crystal  symmetry  system  functional  result
CaCu<sub>3</sub>Zn<sub>2</sub>  No. 65  spin-orbit: if heavy  phonons alone in r2SCAN, at 300 K  intrinsic (phonon-limited) resistivity ρ<sub>e</sub>-ph at T = 300 K (r²SCAN plus SOC correction, if any) 8.41 μΩ·cm; electron mean free path at 300 K 11.5 nm
BaMn<sub>2</sub>O<sub>4</sub>  No. 60  -  HSE06 hybrid DFT  computed bandgap 4.0 eV